DFT results

Task: estimate the the Bethe-Salpeter equation (on r2SCAN's bands, from G0W0's gap) result for Ca7Ge4Cl28 (space group P-1) (gap: G0W0).
Answer: calculated energy of the lowest optically active exciton (with Eg from G0W0) 5.01 eV